When C6H3I3 (C2/c, monoclinic) is calculated with M06-2X, the calculated electronic band gap is 5.83 eV.
When Rb2NaCoH6 (P-3m1, trigonal) is calculated with r2SCAN meta-GGA, the calculated electronic band gap is 2.42 eV.
When Pb2AlBiO6 (Fm-3m, cubic) is calculated with HSE06 hybrid DFT (remark: doubtful: two programs disagree under PBEsol), the calculated electronic band gap is 1.53 eV.
When Se2S (P21, monoclinic) is calculated with r²SCAN+D3(BJ), the calculated electronic band gap is 1.66 eV.
As measured, unstrained ZnS (4H, P63mc) has a band gap of 3.85 eV. When 4H-ZnS (under biaxial strain of +1% in the (11-20) plane) is calculated with DD-PBE0, the calculated electronic band gap is 3.19 eV.
We ran HSE06 hybrid DFT on Ir2Te (P63/mmc, hexagonal) and found that its calculated electronic band gap is 0.00 eV.
When As3NbO7 (C2221, orthorhombic) is calculated with HSE06 hybrid DFT, the calculated electronic band gap is 1.15 eV.
When BaSrSnO4 (Cmcm) is calculated with GW (G₀W₀@r²SCAN), the calculated electronic band gap is 4.81 eV.
When Ge5Si10C (P3m1, trigonal) (under biaxial strain of +1% in the (0001) plane) is calculated with HSE06 hybrid DFT, the calculated electronic band gap is 0.00 eV.
We ran r2SCAN meta-GGA on PbHgZn2Te2Se2 (P1, triclinic) and found that its calculated electronic band gap is 0.90 eV.
When BaLaCuS2Se (Cmcm, orthorhombic) is calculated with BEEF-vdW, the calculated electronic band gap is 1.51 eV.
We ran DFT (PBEsol) on BaCaTe2 (P4/mmm) (on the lattice of BaSrTe2) and found that its calculated electronic band gap is 1.52 eV.
We ran DFT-LDA on CrRh5 (P4/mmm) and found that its calculated electronic band gap is 0.00 eV.
When InNbS3 (P21/m, monoclinic) (under biaxial strain of +0.5% in the (100) plane) is calculated with r²SCAN-L, the calculated electronic band gap is 0.00 eV.
We ran revPBE0 on HRhS2 (Pmn21, orthorhombic) and found that its calculated electronic band gap is 2.07 eV.
When AgCu4Sn (F-43m, cubic) is calculated with DFT-LDA, the calculated electronic band gap is 0.00 eV.